{"formula": "Na₃Er₂Cl₉", "sg": "R32", "xc": "r2SCAN", "remark": "4f levels left out", "calculated band gap [eV]": 5.49}
{"formula": "Ba₂Pb₂Ti₃O₁₀", "sg": "Fmm2", "xc": "r2SCAN+rVV10", "calculated band gap [eV]": 2.52}
{"formula": "CaCu₂S₂", "sg": "P4₂/m", "xc": "HSE06", "calculated band gap [eV]": 1.81}
{"formula": "NaNi₂MnO₆", "sg": "C2", "xc": "r2SCAN+U", "calculated band gap [eV]": 0.88}